DFT results

We ran PBEsol on NbFe₄ (space group I4/mmm) (remark: without LO-TO splitting) and found that its ω_max(Γ) is 297 cm⁻¹.
When magnesium gallium selenide (MgGa₂Se₄) (space group R3̄m) is calculated with r²SCAN+D3(BJ) (remark: without LO-TO splitting), the ω_max(Γ) is 331 cm⁻¹.
When In₂SnS (space group I4̄2d) (+0.75% biaxial strain in the (001) plane) is calculated with r²SCAN (remark: without LO-TO splitting), the ω_max(Γ) is 222 cm⁻¹.
We ran PBEsol on Al₂B₃N₅ (space group Imm2) (remark: without LO-TO splitting) and found that its ω_max(Γ) is 1039 cm⁻¹.